{"formula": "SrPd2Ge2", "sg": "I4/mmm", "measured": "band gap = 0 eV (ThCr2Si2 type, a metal, no gap)", "xc": "r2SCAN", "calculated VBM–CBM gap [eV]": 0.00}
{"formula": "Ag3BrI2", "sg": "Imm2", "case": "(010) surface, 6.7 Å film", "xc": "HSEsol", "calculated VBM–CBM gap [eV]": 3.06}
{"formula": "VPdAu", "sg": "I4mm", "xc": "HSE06", "calculated VBM–CBM gap [eV]": 0.00}
{"formula": "N2 Nb3(0001)", "sg": "R-3c, no. 167", "case": "10.3 Å thick layer", "xc": "LDA", "calculated VBM–CBM gap [eV]": 0.00}